## V2MnNa2S6 (space group C2/m)
r²SCAN results
electronic density of states at the Fermi level N(EF): 0.23 per eV per atom

## LaCo2Al2B (space group P4/mmm)
r²SCAN results
electronic density of states at the Fermi level N(EF): 0.42 per eV per atom

## Sc4RhIn12 (space group Im-3m)
r²SCAN results
electronic density of states at the Fermi level N(EF): 0.34 per eV per atom

## BiBaKPoO6 (space group P21/m)
r²SCAN results
electronic density of states at the Fermi level N(EF): 0.10 per eV per atom

## Tl7Hg2 (space group P-3m1)
r²SCAN results
electronic density of states at the Fermi level N(EF): 0.39 per eV per atom

## AuNb2 (space group I4/mmm)
r²SCAN results
electronic density of states at the Fermi level N(EF): 0.57 per eV per atom

## Y4PdAg (space group F-43m)
r²SCAN results
electronic density of states at the Fermi level N(EF): 0.84 per eV per atom

## Y6AsP2Se3 (space group C2/m)
r²SCAN results
electronic density of states at the Fermi level N(EF): 0.33 per eV per atom

## LaNi2B2C (space group I4/mmm)
r²SCAN results
electronic density of states at the Fermi level N(EF): 0.36 per eV per atom

## Ir4Y5Si14 (space group P21/c)
r²SCAN results
electronic density of states at the Fermi level N(EF): 0.34 per eV per atom

## AlNi5Sc6 (space group Cmmm)
r²SCAN results
electronic density of states at the Fermi level N(EF): 0.70 per eV per atom

## B11 AgTi (space group P4/nmm)
r²SCAN results
electronic density of states at the Fermi level N(EF): 0.33 per eV per atom